{"compound": "Si(110) with a monolayer of H in on-top sites (one per top-layer Si)", "system": "one impact of a neutral 25 eV Ar atom, impinging normally, impact parameters 1.30 Å (H, 1.2 Å above the top) and 1.31 Å (Si, at the top), slab 0 K", "method": "PBEsol on r²SCAN geometries", "remark": "not checked against measurements; one trajectory, not a mean", "reaction energy for initial slab + free projectile → relaxed slab + outgoing species at rest [eV]": 3.31}